Computed values

In-site W near the a-HfO2/a-In3GaZn2O8 interface, 0.7 Å from interface 2 in a-In3GaZn2O8, coordinated by 6 O by DFT-r2SCAN (remark: one site in one model; one charge is only metastable; the glass itself may hold the carrier; not converged with the cell's size) → transition level above valence band of amorphous In3GaZn2O8 (+2/+1) 1.41 eV
interstitial O atom in the vicinity of the a-Al2O3/a-In3GaZn2O8 interface, d = 3.4 Å from interface 2 (a-In3GaZn2O8 side), In_1O_1Zn_1 neighbour shell at q = 0, In_1Zn_2 at q = -2 by DFT-HSE06 (remark: one site in one model; a metastable level; the glass itself may hold the carrier; this method missed its lab check) → transition level above valence band of amorphous In3GaZn2O8 (0/-1) 1.99 eV, transition level below conduction band of amorphous In3GaZn2O8 (0/-1) 0.27 eV, transition level above valence band of amorphous Al2O3 (0/-1) 2.48 eV, transition level below conduction band of amorphous Al2O3 (0/-1) 2.96 eV